DFT results

Task: estimate the PBE result for rock-salt LaAs in Fm-3m (-2.4% biaxial strain in the (001) plane) (remark: doubtful).
Answer: N(E) within ~0.2 eV of EF 0.108 states/eV per atom

Q: What does PBE give for O20 Ru1 Ti1 V4 W2 in Pm, #6 (uniaxial strain ε = +2.4% along [001])?
A: The maximum first-shell bond length around oxygen is 2.041 Å and the mean lateral strain ε_lat is -0.602 %.